DFT (r2SCAN) predicts that the Mg1 O2 Sr1(101) surface (space group Pnma) (outermost layer Mg, subsurface O) has an outer atoms move out from slab middle (Mg) of -0.19 Å.
DFT (r2SCAN) gives the Ge2 N2 Sr3(001) surface (space group P21/m) (outermost layer Sr (out of SrGe), subsurface N, Ge (out of SrGe) and Sr) an outer atoms move out from slab middle (Sr) of -0.08 Å.
DFT (r2SCAN) gives the Al8 Cu4 Tb1(110) surface (space group I4/mmm) (outermost layer a half-occupied layer of TbCu2, subsurface 2 Al) an outer atoms move out from slab middle (Cu) of -0.32 Å and an outer atoms move out from slab middle (Tb) of -0.17 Å.
r²SCAN+rVV10 predicts that the C20H32CdN4O6S2(110) surface (space group P-1) (outermost layer OH2, subsurface OH2 and CH) has an outer atoms move out from slab middle (H) of 0.04 Å and an outer atoms move out from slab middle (O) of -0.09 Å.